[transition-state theory on HSE06-D3(BJ)//r²SCAN+rVV10] β-Si3N4(0001) with 6.0 NH2 and 6.0 NH per nm², etch step (*N)2(*NH)Si(OCH3) + HCl(g) → (*N)2(*NH)SiCl + CH3OH(g) (HCl replacing OCH3), 1.50 nm² cell (remark: r2SCAN+rVV10 missed its lab check on barriers; a higher saddle may lie on the way; a proton is already shared or passed in the adsorbed state; the saddle may be that of another motion): log10 of the rate constant of crossing the barrier in s⁻¹ (from the adsorbed state, 25 °C) = -27.0, log10 of the rate constant of crossing the barrier in s⁻¹ (from the adsorbed state, 250 °C) = -9.5, log10 of the rate constant of crossing the barrier in s⁻¹ (from the adsorbed state, 600 °C) = -0.2
[transition-state theory on HSE06-D3(BJ)//r²SCAN+rVV10] otherwise H-covered Si(001)-2×1, reaction GeH3SiH3(g) → GeH2SiH3* + H* (dissociative adsorption) at the two atoms of one dimer (bare Si and bare Si), 2.36 nm² cell (remark: r2SCAN+rVV10 missed its lab check on barriers): log10 of the rate constant of crossing the barrier in s⁻¹ (from the adsorbed state, 800 °C) = 11.4, log10 of the rate constant of crossing the barrier in s⁻¹ (from the adsorbed state, 1000 °C) = 11.6
[transition-state theory on r²SCAN+rVV10] amorphous SiO2 surface with 4.1 OH nm⁻², etch step (*O)2SiF(OH) + HCl(g) → (*O)2SiClF + H2O(g) (HCl replacing OH), 1.45 nm² cell, Si site starting with one 1.59 Å bond to F and 1.59, 1.61 and 1.63 Å bonds to O (remark: this method missed its lab check on barriers; one patch of a glass that a learned potential made; one site of one small amorphous model; the reference surface relaxed to a lower form; the surface is metastable, as it has a lower form): log10 of the rate constant of crossing the barrier in s⁻¹ (from the adsorbed state, 25 °C) = -3.9, log10 of the rate constant of crossing the barrier in s⁻¹ (from the adsorbed state, 250 °C) = 2.9, log10 of the rate constant of crossing the barrier in s⁻¹ (from the adsorbed state, 600 °C) = 6.5
[transition-state theory on r²SCAN+rVV10] Ge(001)-(2×1), bare except at the reaction site, reaction In(CH3)2* → InCH3* + CH3* (decomposition of an adsorbed fragment; the group's CH3 moves to a surface Ge atom that is three or more bonds from its site, and its In atom bonds to a surface Ge atom that is two bonds from its site) at the two atoms of one dimer (Ge-In(CH3)2 and Ge-CH3), slab model with a 2.56 nm² lateral cell (remark: this method missed its lab check on barriers; the reference surface relaxed to a lower form): log10 of the rate constant of crossing the barrier in s⁻¹ (300 °C) = 7.2, log10 of the rate constant of crossing the barrier in s⁻¹ (400 °C) = 7.9, log10 of the rate constant of crossing the barrier in s⁻¹ (500 °C) = 8.5